Calculated properties

ScPtCuSn (space group F-43m) by PET-OMat-S (machine-learned potential) => volume per atom 17.3 Å^3/atom
Ga5Al2As7 (space group Imm2), Si substituting for Ga (site 3 of 3), 1 in 10 by WC (remark: doubtful: it includes the strain energy of another functional's geometry) => energy of substitution 1.27 eV
Ca2Mg2Cu, (11-20) slab, ~8 Å thick, indexed on the ordered crystal's axes, outermost Ca replaced by Li by DFT-PBEsol (remark: doubtful) => density of states N(E) averaged over approximately E_F ± 0.2 eV 0.481 states/eV per atom
CaBiS2Cl (space group C2/m), (100) surface, slab thickness = 13.2 Å by BEEF-vdW (remark: doubtful: it includes the strain energy of another functional's geometry) => surface energy γ 0.40 J m-2
Nb5W (space group Cmmm), neutral Nb vacancy (next to 8 Nb), 24-atom cell, W-rich by DFT-r2SCAN => formation energy E_f 2.93 eV
vanadium disilicide (space group I4/mmm) by HSEsol => density of states N(E) averaged over approximately E_F ± 0.4 eV 0.323 states/eV per atom
Na2In2GeSe6 (space group Cc) by DFT-PBEsol => a-axis lattice constant 12.60 Å, b-axis length 8.234 Å, c 12.79 Å
LaZr2NiN4 (space group Cmcm), Co substituting for Ni, substituted fraction x = 1/4 by HSE03 => total spin magnetic moment of the cell 5.726 Bohr magnetons, maximum spin magnetic moment on a single atom 2.205 Bohr magnetons